Simulation summary

Within r2SCAN+rVV10, the etch step (*O)SiF3 + CF3(g) → *O• + SiF3(CF3)(g) (CF3• breaking the last Si-O back bond, from the Si side; once the site has reacted with 2 HF) on low-cristobalite SiO2(101) surface with 4.9 F per 100 Å² (simulation cell of 1.63 nm²) is found to have a zero-point correction to the activation barrier (from the adsorbed state) of -0.06 eV, a zero-point correction to the transition-state energy (relative to the separated reactants) of -0.03 eV, a zero-point correction to the adsorption energy before reaction of 0.02 eV and a zero-point correction to the reaction energy (from the separated reactants to the separated products) of -0.03 eV.